| formula | space group | functional | result |
|---|---|---|---|
| tetragonal LaPdZnGe$_{2}$ (lanthanum palladium zinc germanide) | #119 | HSE | elastic constant C$_{33}$ 164.9 GPa; elastic constant C$_{44}$ 60.33 GPa; Poisson's ratio (Voigt–Reuss–Hill average) 0.274; v$_{L}$ (polycrystal) 4.654 km s⁻¹; polycrystalline shear wave velocity 2.598 km s⁻¹; Θ$_{D}$ (elastic) 320.8 K |
| trigonal TiMgTeO$_{6}$ | #149 | HSE | elastic constant C$_{33}$ 158.5 GPa; elastic constant C$_{44}$ 47.14 GPa; Poisson's ratio (Voigt–Reuss–Hill average) 0.284; v$_{L}$ (polycrystal) 6.626 km s⁻¹; polycrystalline shear wave velocity 3.638 km s⁻¹; Θ$_{D}$ (elastic) 539.9 K |
| tetragonal ScZrZn intermetallic | #129 | GGA-PBEsol | elastic constant C$_{33}$ 107.2 GPa; elastic constant C$_{44}$ 66.63 GPa; direction-averaged Drude plasma frequency 3.088 eV; basal-plane Drude plasma energy ħω_p 3.430 eV; bare c-axis plasma frequency ω$_{p}$,c 2.251 eV; directionally averaged resistivity–mean free path product 16.32 10⁻¹⁶ Ω m² |
| K₄OBrI | #107 | GGA-PBEsol | elastic constant C$_{33}$ 31.30 GPa; elastic constant C$_{44}$ 4.45 GPa; Poisson's ratio (Voigt–Reuss–Hill average) 0.286; v$_{L}$ (polycrystal) 3.089 km s⁻¹; polycrystalline shear wave velocity 1.692 km s⁻¹; Θ$_{D}$ (elastic) 176.1 K |
| hexagonal Hf$_{3}$N (hafnium nitride) | #182 | GGA-PBEsol | elastic constant C$_{33}$ 297.6 GPa; elastic constant C$_{44}$ 83.95 GPa; Poisson's ratio (Voigt–Reuss–Hill average) 0.282; v$_{L}$ (polycrystal) 4.520 km s⁻¹; polycrystalline shear wave velocity 2.492 km s⁻¹; Θ$_{D}$ (elastic) 321.6 K |
| tetragonal MoPt$_{3}$Al$_{2}$ intermetallic | #123 | HSE | elastic constant C$_{33}$ 329.1 GPa; elastic constant C$_{44}$ 101.0 GPa; Poisson's ratio (Voigt–Reuss–Hill average) 0.321; v$_{L}$ (polycrystal) 5.117 km s⁻¹; polycrystalline shear wave velocity 2.629 km s⁻¹; Θ$_{D}$ (elastic) 359.9 K |
| hexagonal ScHfN (scandium hafnium nitride) | #187 | GGA-PBEsol | elastic constant C$_{33}$ 244.1 GPa; elastic constant C$_{44}$ 48.18 GPa; Poisson's ratio (Voigt–Reuss–Hill average) 0.251; v$_{L}$ (polycrystal) 5.302 km s⁻¹; polycrystalline shear wave velocity 3.058 km s⁻¹; Θ$_{D}$ (elastic) 409.3 K |
| trigonal Na$_{2}$TiF$_{6}$ (sodium titanium fluoride) | #162 | GGA-PBEsol | elastic constant C$_{33}$ 76.96 GPa; elastic constant C$_{44}$ 31.21 GPa; Poisson's ratio (Voigt–Reuss–Hill average) 0.268; v$_{L}$ (polycrystal) 5.096 km s⁻¹; polycrystalline shear wave velocity 2.871 km s⁻¹; Θ$_{D}$ (elastic) 404.4 K |